Calculated properties

1. Ni at the Σ9 (114)[1-10] symmetric tilt grain boundary in bcc Mo, substituting for Mo, 2.37 solute atoms per nm²: DFT (r2SCAN) shortest nickel-molybdenum distance 2.46 Å, Bader charge on the nickel solute -0.76 e, segregation-induced normal expansion of the grain boundary, relative to the undecorated boundary -0.18 Å